Calculated properties

Within GFN1-xTB (tight binding), In4As3Sb in R3m (remark: without LO-TO splitting) is found to have a highest phonon wavenumber at q = 0 (without LO–TO splitting) of 228 1/cm. Within SevenNet-l3i5+D3(BJ) (machine-learned potential), Mg2CdHgTe4 in P3m1 ((0001) plane strained biaxially by +2%) (remark: without LO-TO splitting) is found to have a highest phonon wavenumber at q = 0 (without LO–TO splitting) of 237 1/cm. Within DFT (r2SCAN), Pb4CdSTe4 in R-3m (at 8 GPa) (remark: without LO-TO splitting) is found to have a highest phonon wavenumber at q = 0 (without LO–TO splitting) of 220 1/cm. Hf3NbCN3 in Amm2 was studied in MACE-MPA-0 (machine-learned potential) (remark: without LO-TO splitting), where its highest phonon wavenumber at q = 0 (without LO–TO splitting) equals 540 1/cm. Within PET-MAD-S 1.6 (machine-learned potential), Ga6SbAs5 in Cm (remark: without LO-TO splitting) is found to have a highest phonon wavenumber at q = 0 (without LO–TO splitting) of 277 1/cm. Mg2Cd2ZnTe5 in R3m was studied in DFT (r2SCAN) (remark: without LO-TO splitting), where its highest phonon wavenumber at q = 0 (without LO–TO splitting) equals 279 1/cm. Within DFT (PBEsol), HfTiSi in P-62m (remark: without LO-TO splitting) is found to have a highest phonon wavenumber at q = 0 (without LO–TO splitting) of 444 1/cm. Within PBEsol+D3(BJ), NaScOsH6 in F-43m (at the lattice parameters of NaLaOsH6) (remark: without LO-TO splitting) is found to have a highest phonon wavenumber at q = 0 (without LO–TO splitting) of 1921 1/cm. Within PET-MAD-S 1.6 (machine-learned potential), Cs2TiBr5I in I4mm (remark: without LO-TO splitting) is found to have a highest phonon wavenumber at q = 0 (without LO–TO splitting) of 244 1/cm. Zr2WTiSi4 in Pm was studied in MACE-MPA-0 (machine-learned potential) (remark: without LO-TO splitting), where its highest phonon wavenumber at q = 0 (without LO–TO splitting) equals 381 1/cm. CsZnP in P6_3/mmc was studied in DFT (PBEsol) (remark: without LO-TO splitting), where its highest phonon wavenumber at q = 0 (without LO–TO splitting) equals 318 1/cm. CsGaSbH in P3m1 was studied in DFT (r2SCAN) (remark: without LO-TO splitting), where its highest phonon wavenumber at q = 0 (without LO–TO splitting) equals 1632 1/cm. Within DFT (r2SCAN), KRb2TeF in P4/mmm (remark: without LO-TO splitting) is found to have a highest phonon wavenumber at q = 0 (without LO–TO splitting) of 206 1/cm. Sc2CSb in P63/mmc was studied in DFT (PBEsol) (remark: without LO-TO splitting), where its highest phonon wavenumber at q = 0 (without LO–TO splitting) equals 532 1/cm. In2Ga2PSbAs2 in Pm (on the lattice of In2Al2PSbAs2) was studied in DFT (PBEsol) (remark: without LO-TO splitting), where its highest phonon wavenumber at q = 0 (without LO–TO splitting) equals 310 1/cm. Within DFT (PBEsol), SnGeSi6 in Pm (remark: without LO-TO splitting) is found to have a highest phonon wavenumber at q = 0 (without LO–TO splitting) of 492 1/cm.